Computed values

Calculations on the gas-phase dissociative ionization e⁻ + SiMe3(OCH2CF3) → SiMe3 + OCH2CF3⁺ (rearranged) + 2 e⁻ with PBE0-D3(BJ)//ωB97X-D3(BJ) (remark: not checked against measurements) yield a 0 K thermochemical threshold energy of 12.80 eV.